First-principles data

hexagonal WSTe (No. 186) by HSE06@PBE => theoretical smallest direct gap 1.966 eV
rhombohedral CaNiF6 (No. 148), under biaxial strain of +3.6% in the (11-20) plane by HSE06 hybrid DFT (remark: doubtful: two programs disagree under PBEsol) => reflectance at 589 nm 5.741 %, refractive index at 589 nm 1.630